Calculated properties

* defect complex of Sn_In and F near the interface of amorphous HfO2 on amorphous In2O3, at a depth of 3.0 Å in amorphous In2O3 from interface 1: r²SCAN (remark: one site in one model; shallow levels aren't counted) energetically favored charge state with the Fermi level at the top of the valence band of amorphous In2O3 1 e, stable charge state at the CBM of amorphous In2O3 0.00 e
* a-InGaO (In:Ga = 2:1), O atom (bonded to 3 In at 2.12 to 2.18 Å), melt-quench model no. 8, without defects: LAK on r2SCAN geometries (remark: such values missed their lab check; a learned potential made the glass; the sign means little, as η is near 1) electric quadrupole coupling constant C_Q of the O-17 nucleus -4.56 MHz
* Q³ α-cristobalite SiO2(101) surface (4.9 SiOH nm⁻²), band of the symmetric N-C stretch of CH3 bonded to N (2 modes per cell) at the reacting site after the step O-H* + Mo(NMe2)4 → O-Mo(NMe2)3* + HNMe2, lateral cell size 1.6 nm²: PBEsol (remark: such values missed their lab check in r2SCAN+rVV10; the product may have lower forms) harmonic band position averaged over modes with intensities as weights 915 cm-1
* H interstitial near the amorphous HfO2/monolayer MoS2 interface, monolayer MoS2, 0.4 Å from interface 2, O CN = 1 at q = +1, Hf CN = 1 at q = -1: TASK (remark: one site in one model; shallow levels aren't counted) stable charge state across the band gap of monolayer MoS2 1 e